Computed values

crystal, case, theory, remark, log10 of the forward rate coefficient in s⁻¹ at 200 °C, log10 of the forward rate coefficient in s⁻¹ at 300 °C, log10 of the forward rate coefficient in s⁻¹ at 400 °C, "common logarithm of the reaction probability per surface collision from the gas phase at 300 °C, layer blocking not included"
reaction Ru(tmm)(CO)3* → Ru(CH2C(CH)CH2)(CO)3* + H* on Ru(0001) precovered with 5.0 O per nm², "1.59 nm² cell, tmm: trimethylenemethane", harmonic transition-state theory on rev-vdW-DF2, "this method missed its lab check on clean surfaces' barriers; may be too fast, as any rise to the separated fragments isn't counted", 10.8, 11.2, 11.5, 0.0